Computed values

Compound  Symmetry  Functional  Result
KCu$_{2}$ICl$_{2}$  P2$_{1}$/m  r2SCAN+rVV10  average QTAIM charge of K 0.86 e; average QTAIM charge of Cu 0.45 e; average QTAIM charge of I -0.36 e; average QTAIM charge of Cl -0.71 e
Ag5IF4  C2/m  r2SCAN  hole eff. mass (b direction) 0.33 m_0; m* of holes at 16° from the a-axis 4.0 m_0; valence-band hole effective mass at an angle of 16° to the reciprocal axis c* 12 m_0
potassium cobalt palladium selenide (K$_{2}$Co$_{2}$PdSe$_{4}$)  Fmmm  r2SCAN  enthalpy of formation -0.69 eV/atom
TaNbCSe$_{2}$  P3m1  r2SCAN+rVV10  V$_{zz}$(Ta) -6.74 ×10²¹ V/m²; Ta quadrupolar asymmetry parameter η$_{Q}$ 0.00; modulus of the tantalum nuclear quadrupole coupling e²Qq/h 516 MHz; highest nuclear quadrupole resonance frequency of tantalum 111 MHz; V$_{zz}$(Nb) -2.77 ×10²¹ V/m²; Nb quadrupolar asymmetry parameter η$_{Q}$ 0.00
Mg-Rh-Ir compound Mg$_{5}$Rh$_{4}$Ir  P4/mmm  r2SCAN  width of the hyperbolic region 0.00 eV; average interband dielectric loss factor ε″ over the 800–2500 nm band 14
Ti-Ni-Rh-In compound TiNiRhIn  F-43m  r2SCAN  Ti 3d PDOS per atom integrated over occupied states 2.8; band center ε_3d − E$_{F}$ of occupied Ti states -2.35 eV; Ni 3d PDOS per atom integrated over occupied states 8.8; band center ε_3d − E$_{F}$ of occupied Ni states -2.27 eV; Rh 4d PDOS per atom integrated over occupied states 8.4; band center ε_4d − E$_{F}$ of occupied Rh states -3.01 eV
Zr-Rh-Ir-Al compound Zr$_{3}$Rh$_{2}$IrAl$_{3}$  P-62m  r2SCAN  absorptive part of the interband relative permittivity at 0.5 eV 70; absorptive part of the interband relative permittivity at 0.75 eV 36; absorptive part of the interband relative permittivity at 1 eV 29; absorptive part of the interband relative permittivity at 1.25 eV 19; absorptive part of the interband relative permittivity at 1.5 eV 20; absorptive part of the interband relative permittivity at 2 eV 23
Pt-Zn-Ga compound Pt$_{9}$Zn$_{2}$Ga  P4/mmm  r2SCAN  absorptive part of the interband relative permittivity at 0.5 eV 53; absorptive part of the interband relative permittivity at 0.75 eV 35; absorptive part of the interband relative permittivity at 1 eV 33; absorptive part of the interband relative permittivity at 1.25 eV 29; absorptive part of the interband relative permittivity at 1.5 eV 27; absorptive part of the interband relative permittivity at 2 eV 31